{"compound": "zircon-type YAsO4", "space_group": "I41/amd", "system": "(310) face", "method": "r2SCAN", "specific surface energy [J/m2]": 0.9}
{"compound": "Mn5Ga2Si", "space_group": "I4/mmm", "system": "(116) surface", "method": "r2SCAN", "specific surface energy [J/m2]": 1.6}